DFT results

| compound | space group | method | volume [Å³/atom] |
|---|---|---|---|
| Zr₄AgIn | Cmmm | DFT (r2SCAN) | 21.8 |
| C8H14Br2N2O2 | P21/c | r2SCAN+rVV10 | 9.8 |
| Cu6GaGe | Pmm2 | DFT (r2SCAN) | 12.2 |
| Sc2MgAl9 | P4/mmm | DFT (r2SCAN) | 17.1 |
| NaMnBr2Cl | Cmcm | r2SCAN+U+rVV10 | 24.0 |
| C12H34Cl2N4O2P2Pt | P-1 | r2SCAN+rVV10 | 9.2 |
| Ba4Au3Br | Cmmm | DFT (r2SCAN) | 37.8 |
| LiBBr₄ | P4̄2c | r2SCAN+rVV10 | 27.2 |
| C₃₂H₃₄N₄O₁₀ | P1̄ | r2SCAN+rVV10 | 9.0 |
| RbPu2O7 | Imma | DFT (r2SCAN) | 17.0 |
| Cu4Au | I4/m | DFT (r2SCAN) | 12.7 |
| Na₂Ca₃PaTe₆ | C2/m | r2SCAN+rVV10 | 31.8 |
| C₁₃H₁₁Cl₂NO₄ | P1̄ | r2SCAN+rVV10 | 10.2 |
| HgAsP | Cm | r2SCAN+rVV10 | 22.8 |
| BaGa₃Al | I4mm | DFT (r2SCAN) | 22.7 |
| NiV₂F₁₂ | P1̄ | r2SCAN+U+rVV10 | 11.8 |